Simulation summary

- TiNb4GaSn2 intermetallic (I4/mcm, tetragonal), He interstitial: r²SCAN interstitial helium binding energy -2.91 eV, effective volume of one added helium atom 5.4 Å³, change in total magnetic moment of the cell on adding one He atom 0.00 Bohr magnetons
- Zr3Nb2Si3 (zirconium niobium silicide) (P63/mcm, hexagonal), He interstitial: r²SCAN interstitial helium binding energy -2.24 eV, effective volume of one added helium atom 4.5 Å³, change in total magnetic moment of the cell on adding one He atom 0.00 Bohr magnetons
- Zr5C4N (R-3m, rhombohedral), He interstitial: r²SCAN interstitial helium binding energy -3.52 eV, effective volume of one added helium atom 5.8 Å³, change in total magnetic moment of the cell on adding one He atom 0.00 Bohr magnetons
- OsAl3 intermetallic (P63/mmc, hexagonal), He interstitial: GGA-PBE interstitial helium binding energy -1.54 eV, effective volume of one added helium atom 3.3 Å³, change in total magnetic moment of the cell on adding one He atom 0.00 Bohr magnetons
- Zr4Al3C6 (zirconium aluminum carbide) (R3m, rhombohedral), He interstitial: r²SCAN interstitial helium binding energy -2.25 eV, effective volume of one added helium atom 3.5 Å³, change in total magnetic moment of the cell on adding one He atom 0.00 Bohr magnetons
- ZrCuSi2 (zirconium copper silicide) (P4/nmm, tetragonal), He interstitial: r²SCAN interstitial helium binding energy -2.98 eV, effective volume of one added helium atom 7.9 Å³, change in total magnetic moment of the cell on adding one He atom 0.00 Bohr magnetons
- Zr5Al2Si (zirconium aluminum silicide) (Cmcm, orthorhombic), He interstitial: r²SCAN interstitial helium binding energy -1.83 eV, effective volume of one added helium atom 5.0 Å³, change in total magnetic moment of the cell on adding one He atom 0.00 Bohr magnetons
- Ti2WAl2C4 (P-6m2), interstitial He: r²SCAN interstitial helium binding energy -2.37 eV, effective volume of one added helium atom 3.5 Å³, change in total magnetic moment of the cell on adding one He atom 0.00 Bohr magnetons
- YZrNi2 intermetallic (Pmmn, orthorhombic), He interstitial: r²SCAN interstitial helium binding energy -1.64 eV, effective volume of one added helium atom 7.7 Å³, change in total magnetic moment of the cell on adding one He atom 0.00 Bohr magnetons
- Ti8C5 (R-3m), interstitial He: r²SCAN interstitial helium binding energy -2.54 eV, effective volume of one added helium atom 4.2 Å³, change in total magnetic moment of the cell on adding one He atom 0.00 Bohr magnetons
- Nb3V2Ge3 (niobium vanadium germanide) (P63/mcm, hexagonal), He interstitial: r²SCAN interstitial helium binding energy -2.34 eV, effective volume of one added helium atom 4.5 Å³, change in total magnetic moment of the cell on adding one He atom -0.82 Bohr magnetons
- ZrTi2Al intermetallic (Cmcm, orthorhombic), He interstitial: r²SCAN interstitial helium binding energy -2.87 eV, effective volume of one added helium atom 9.4 Å³, change in total magnetic moment of the cell on adding one He atom 0.36 Bohr magnetons
- Ti3Nb7Ge6 (titanium niobium germanide) (P-62m, hexagonal), He interstitial: r²SCAN interstitial helium binding energy -1.64 eV, effective volume of one added helium atom 3.3 Å³, change in total magnetic moment of the cell on adding one He atom -0.45 Bohr magnetons
- FeB-type ZrGe, He interstitial: r²SCAN interstitial helium binding energy -3.28 eV, effective volume of one added helium atom 7.3 Å³, change in total magnetic moment of the cell on adding one He atom 0.00 Bohr magnetons
- Zr4Cu7Al4 intermetallic (P-43m, cubic), He interstitial: r²SCAN interstitial helium binding energy -1.79 eV, effective volume of one added helium atom 4.1 Å³, change in total magnetic moment of the cell on adding one He atom 0.00 Bohr magnetons
- TiNb4Sn2Si (titanium niobium tin silicide) (I4/mcm, tetragonal), He interstitial: r²SCAN interstitial helium binding energy -2.83 eV, effective volume of one added helium atom 6.1 Å³, change in total magnetic moment of the cell on adding one He atom 0.00 Bohr magnetons
- V3W2Si3 (vanadium tungsten silicide) (P63/mcm, hexagonal), He interstitial: r²SCAN interstitial helium binding energy -2.23 eV, effective volume of one added helium atom 3.1 Å³, change in total magnetic moment of the cell on adding one He atom 2.5 Bohr magnetons
- NiCuAl3 intermetallic (P3m1, trigonal), He interstitial: r²SCAN interstitial helium binding energy -1.64 eV, effective volume of one added helium atom 4.2 Å³, change in total magnetic moment of the cell on adding one He atom 0.00 Bohr magnetons